DFT results

DFT (PBEsol) predicts that La2InGe (P4/mmm) has an elastic constant C13 of 42.36 GPa, an elastic constant C33 of 85.19 GPa, an elastic constant C44 of 30.44 GPa, a Drude plasma energy (mean over directions) of 3.837 eV, a Drude plasma energy (in the basal plane) of 3.647 eV and a Drude plasma energy (along c) of 4.193 eV.

DFT (PBEsol) gives Sr₄Au₆GaSi (Fmm2) a formation energy of -0.67 eV per atom.